Calculated properties

Within r²SCAN, Ba2AuIn3Al4 [P-4m2, tetragonal] is found to have an average partial charge on barium by Bader partitioning of 1.22 e, an average partial charge on gold by Bader partitioning of -1.68 e, an average partial charge on indium by Bader partitioning of -1.00 e and an average partial charge on aluminum by Bader partitioning of 0.56 e.